Computed values

Task: estimate the HSE06 result for Co1 Ni2 Pt1 [P4mm].
Answer: magnetization M 1.00 μB per atom

Q: What does r2SCAN give for a neutral missing Br atom (next to 1 Pt) in Br6 Cs2 Hg1 Pt1 [I4/mmm] (simulation box of 30 atoms)?
A: The mean radial displacement of the defect's first coordination shell (positive outward) is -0.032 Å and the maximum host-atom displacement Δr_max is 0.636 Å.

Q: What does LDA give for a neutral missing Cl atom in a sheet of Al1 Cl1 O1 (pure-element reservoirs, 24-atom supercell) (remark: doubtful: it includes the strain energy of another functional's geometry)?
A: The defect formation enthalpy ΔHf is 3.96 eV.

Task: estimate the r2SCAN result for the (110) Ag4 Al3 Cu1 surface [P2/m] (12.3 Å slab).
Answer: average nearest-neighbor distance 2.674 Å, film thickness (nucleus to nucleus) 11.10 Å and shortest interatomic distance 2.627 Å

Q: What does HSE06 give for P incorporated on the Se sublattice (site 1 of 6) in ordered CdSe0.75Te0.25 [P3m1] (1-in-18 replacement) (remark: doubtful)?
A: The theoretical largest eigenvalue gap in the neighborhood of the Fermi level is 1.172 eV.

Task: estimate the HSE06 result for Au2 Ba1 [I41/amd] (remark: doubtful: it includes the strain energy of another functional's geometry).
Answer: enthalpy of formation -0.70 eV per atom

Task: estimate the PET-MAD-S 1.6 (machine-learned potential) result for Ti2TaNbMo12 [I4/mmm].
Answer: atomic volume 15.9 Å³/atom

Q: What does r²SCAN+D3(BJ) give for polar orthorhombic HfO2 [Pca21]?
A: The theoretical largest eigenvalue gap in the neighborhood of the Fermi level is 4.962 eV and the theoretical HOMO-LUMO gap is 4.962 eV.
Experimentally, HfO2 (amorphous) has a band gap of 5.7 eV (electron energy loss spectroscopy).

Q: What does LDA give for a neutral missing Cl atom in Cl6 Cs2 Mn1 Tl1 [Fm-3m] (pure-element reservoirs, 40-atom supercell) (remark: doubtful: it includes the strain energy of another functional's geometry)?
A: The defect formation enthalpy ΔHf is 1.66 eV.

Task: estimate the mTASK result for a neutral missing La atom in ordered LaAs0.5Sb0.5 [P63/mmc] (simulation box of 32 atoms).
Answer: DOS near EF (about ±0.4 eV) 0.329 states/eV per atom

Q: What does PET-MAD-S 1.6 (machine-learned potential) give for a neutral missing Zn atom in Cu1 Ru1 Zn2 [P4/mmm] (pure-element reservoirs, 32-atom supercell)?
A: The defect formation enthalpy ΔHf is 2.37 eV.

Task: estimate the HSE06 result for Ag1 Pt2 S3 [P-3m1].
Answer: enthalpy of formation -0.45 eV per atom

Q: What does PBEsol give for Nb incorporated on the vanadium sublattice in Cs1 N2 V1 [Fd-3m] (1-in-8 replacement)?
A: The substitutional energy is 0.01 eV.

Q: What does HSE06 give for the (11-20) Ca1 F6 Ga1 Li1 surface [P312] (7.6 Å slab)?
A: The average nearest-neighbor distance is 1.877 Å, the film thickness (nucleus to nucleus) is 7.027 Å and the shortest interatomic distance is 1.747 Å.

Q: What does BEEF-vdW give for Ca3 O7 V2 [I4/mmm]?
A: The DOS near EF (about ±0.4 eV) is 0.311 states/eV per atom.

Task: estimate the DSH result for As incorporated on the S sublattice (next to 3 Cd and 1 Mg) in Cd3 Hg1 Mg2 S6 [Cm] (1-in-18 replacement).
Answer: total spin magnetic moment of the cell 1 Bohr magnetons and largest single-site spin moment (m_max) 0.386 Bohr magnetons

Task: estimate the PBEsol result for the (001) surface of CrAu8Ag2 [P-1] (22.7 Å film) (remark: not the ground state).
Answer: average nearest-neighbor distance 2.798 Å, film thickness (nucleus to nucleus) 21.58 Å and shortest interatomic distance 2.728 Å

Task: estimate the HSE06 result for a (10-10) surface slab of As2 Li3 Y1 (roughly 11 angstroms thick, using the ordered phase's crystallographic axes, outermost lithium atoms replaced by indium).
Answer: theoretical band-gap energy 0.00 eV

Task: estimate the SG4 result for a neutral missing Ag atom in Ag1 Au1 Co2 Sn4 [P2/m] (simulation box of 32 atoms).
Answer: DOS near EF (about ±0.4 eV) 0.685 states/eV per atom

Q: What does B3PW91 give for C incorporated on the S sublattice (site 1 of 2) in 4H-ZnS (1-in-16 replacement)?
A: The theoretical largest eigenvalue gap in the neighborhood of the Fermi level is 2.095 eV, the theoretical HOMO-LUMO gap is 0.000 eV and the largest single-site spin moment (m_max) is 0.630 Bohr magnetons.
In the lab, undoped ZnS (4H, P63mc) shows a band gap of 3.85 eV.

Q: What does HSE06 give for a neutral missing Bi atom in Bi2 Ra2 Zn1 [C2/c] (pure-element reservoirs, 30-atom supercell) (remark: doubtful: it includes the strain energy of another functional's geometry)?
A: The defect formation enthalpy ΔHf is 2.66 eV.

Task: estimate the LDA result for the (110) Mo2 Rh1 V3 surface [P4/mmm] (8.6 Å slab) (remark: doubtful: it includes the strain energy of another functional's geometry).
Answer: γ_surf 3.06 J m-2

Task: estimate the LDA result for Mg25Sn2Te27 [Cm] (close pair) (remark: doubtful: it includes the strain energy of another functional's geometry).
Answer: pair interaction energy E_int (negative values indicate attraction) -0.033 eV

Q: What does B1WC give for Pb substituting for Sn in ZnSnPSb [I212121] (1 in 8) (remark: doubtful: the run may have ended in a false, metastable or unconverged electronic or spin state)?
A: The theoretical HOMO-LUMO gap is 0.099 eV.